Compound, Space group, Case, Method, Remark, Result
gas-phase reaction TiH4 + H2S → TiH3(SH) + H2, -, -, transition-state theory on r²SCAN-D4//ωB97M-V, not checked against measurements; the reactants first form a complex; a lower saddle may have been missed; the barrier from the reactants' complex may be much higher; at the collision or kT/h limit, base-10 logarithm of the per-molecule reaction rate in s⁻¹ at 200 °C and p(co-reactant) = 100 Pa 6.9; base-10 logarithm of the per-molecule reaction rate in s⁻¹ at 300 °C and p(co-reactant) = 100 Pa 6.9; base-10 logarithm of the per-molecule reaction rate in s⁻¹ at 400 °C and p(co-reactant) = 100 Pa 6.8
gas-phase ion-pair formation e⁻ + C5Me5 → C9H12⁺ (SMILES CC1=C(C)C(C)=C(C)[C]1) + CH3⁻ + e⁻, -, parent molecule: pentamethylcyclopentadienyl radical, CCSD(T)//ωB97X-D3(BJ), not checked against measurements; a ground state's spin is unsure, minimum energy thermochemically required for the reaction at 0 K 11.72 eV
an intermediate of the gas-phase ligand exchange MoOCl4 + AlH(CH3)2 → MoH(O)Cl3 + Al(CH3)2Cl, -, "singlet, with both the old and the new bonds", PBE0-D3(BJ)//ωB97X-D3(BJ) (ωB97X-V for some structures), not checked against measurements, "H_rel (298 K, separated reactants as zero) -112.0 kJ/mol"
"aqueous conversion of [Hf(C6H5O2)(OH)(H2O)5]²⁺ (dodecahedral, singlet, ligand bound by 1 phenolic O and 1 phenolic OH, protonated at coordinated phenolic O) to [Hf(C6H4O2)(H2O)6]²⁺ (dodecahedral, singlet, ligand bound by 2 phenolic O)", -, "balanced by liquid water; ligand, in any protonation state: catecholate", ωB97M-V/SMD//B3LYP-D4 with 12 explicit outer waters and a learned potential's vibrations, not checked against measurements; unsure by about 10 kJ/mol, standard ΔG at 25 °C 10.0 kJ/mol
amorphous SiO₂ surface bearing 4.1 OH groups per nm², -, "dimethylbis(methylcyclopentadienyl)hafnium adsorbed on a full inhibitor layer of (dimethylamino)trimethylsilane (bound by SiMe3(NMe2) + H* → SiC3H9* + C2H7N; 2.8 per nm²), 1.45 nm² supercell", r²SCAN+rVV10, one patch of a glass that a learned potential made; the slab has a lower form, closest-contact distance r_min from adsorbate H to inhibitor H 2.22 Å; z-position of the precursor Hf relative to the top heavy atom of the undisturbed layer 2.8 Å; Bader charge of the adsorbate 0.00 e
SiH₂CH₃* → SiHCH₃* + H* on the Si-terminated TaSi₂(10-12) surface, -, -, rev-vdW-DF2, this method missed its lab check; further bonds break past the saddle, transition-state energy relative to the adsorbed reactant 0.06 eV
"Cl/NiSi(010) (coverage 0.9 atoms nm⁻², clean starting surface, Pnma cell with b shortest)", -, 1.13 nm² surface cell, RPBE//r²SCAN+rVV10, the starting surface has a lower form, "electronic work function 4.72 eV; modification-induced work function change, ΔΦ 0.17 eV"
pristine NiAl(110), -, "C atom (bonded to 3 H and N; C-N 1.48 Å; one of 5 alike) of intact adsorbed Al(NMe2)3, adsorbate coverage of 1.08 per nm²", RPBE ΔSCF on r²SCAN+rVV10 geometries, "its lab check passed, but had no case like this", Fermi-referenced C 1s XPS binding energy calibrated to a single measured peak 285.39 eV
β-trisilicon tetranitride, "P6₃/m, No. 176", "P diffusing interstitially, path: the lowest for long-range travel along one line, charge +1", DFT (PBEsol), a rival form or path lies close; not checked against measurements, "migration volume ΔVm = ∂Em/∂P -1.0 Å3; biaxial strain sensitivity of the activation energy for migration, (001) plane, tension positive 8 meV/%; smallest signed change in migration barrier per unit tensile strain over all orientations, uniaxial stress along [100] -26 meV/%; (∂Em/∂ε)_max over orientations, uniaxial stress along [100], tension positive 17 meV/%"
hexagonal close-packed elemental thallium, -, -, RPBE + Boltzmann transport with electron-phonon scattering, the same calculation in r2SCAN missed its lab check on Hall coefficients for a constant mean free path; the phonons aren't converged, "normal Hall coefficient at 295 K (low field along a, negative for n-type conduction) -1.33 ×10⁻¹⁰ m³/C; low-field ordinary RH (295 K, H ∥ c) -0.437 ×10⁻¹⁰ m³/C; direction-averaged ordinary low-field Hall coefficient RH at 295 K (negative for electrons) -1.04 ×10⁻¹⁰ m³/C; phonon-limited Hall mobility at 295 K from direction-averaged transport coefficients 3.9 cm²/(V s)"
bare Cu(111) surface, -, "ordered monolayer of the carboxylic acid C13H23F3O2 (R-COOH → RCOO* + ½ H2, R = 12,12,12-trifluorododecyl), 4.55 molecules/nm², 1 per cell", r²SCAN+rVV10 on rev-vdW-DF2 geometries, not checked against measurements, grafting energy per molecule from the vapour onto the ungrafted surface (favourable when negative) -1.85 eV; WF of the uncoated surface 4.96 eV
clean Mo(110) surface, -, "reaction C6H17N2Si* + H2O → SiMe2(NMe2)2 + OH* at a full inhibitor layer of bis(dimethylamino)dimethylsilane (bound by SiMe2(NMe2)2 → SiC6H17N2* + ½ H2; 2.0 per nm²), surface cell area 1.54 nm², p = 10 Pa", transition-state theory on r²SCAN+rVV10, this method missed its lab check on layers' densities and losses, log10 of the reaction probability at 250 °C -6.2
elemental ruthenium (Ru), "P6₃/mmc, No. 194", "N interstitial at a basal ⟨a⟩ edge dislocation, b = 1/3⟨11-20⟩, line direction ⟨1-100⟩, slip plane (0001), one defect per 9.3 Å of dislocation line", DFT (PBEsol), the same calculation in r2SCAN missed its lab check in other metals, dislocation binding energy Eb (Eb > 0 means attraction) 1.93 eV
"SiH4 adsorbed on zinc-blende ZnS(110), with one H2S for each top Zn, a third of them split into SH and H", -, "molecular adsorption, coverage 0.82 nm⁻²", r²SCAN+rVV10, "the surface is metastable, as it has a lower form", Bader net charge on the adsorbed molecule or its fragments -0.01 e; VL shift upon adsorption 0.03 eV
tungsten monocarbide (WC), "P-6m2, No. 187", "randomly distributed C vacancies, 11.8 defects per 100 lattice sites, i.e. 24% of the C sublattice", DFT (PBEsol), -, minimum interatomic distance r_min for C-C pairs 2.70 Å; smallest separation between any carbon atom and its nearest tungsten neighbour 2.09 Å; minimum interatomic distance r_min for W-W pairs 2.62 Å
4-layer MoSe₂ slab with the stacking sequence AbA BcB CbC BaB, -, "sites labeled bottom to top, uppercase for anions and lowercase for cations", DFT-LDA, not checked against measurements, valence band edge Ev relative to the vacuum above the top surface -5.262 eV; CBM vs. vacuum (top surface) -4.417 eV